When bcc Li (100) on a tetragonal Pd₄Se (001) substrate, fit 4 is calculated with r2SCAN+rVV10, the W_sep is 2.90 J/m², the shortest interatomic distance across the interface is 2.40 angstrom and the work function of Li minus that of Pd₄Se is -1.71 eV. We ran r2SCAN with HSE06 band edges on a W₃Al gate electrode on a-ZrO₂ (remark: a learned potential made the glass; doubtful) and found that its hole injection barrier is 3.94 eV.